DFT results

## Sc2IrNi2Pt (space group C2/m)
SOGGA results
remark: doubtful: the cell and its end members may not have kept one structure
ΔE_mix vs. R-3m Sc2IrNi3 and R-3m Sc2IrPt3: -52.81 meV per atom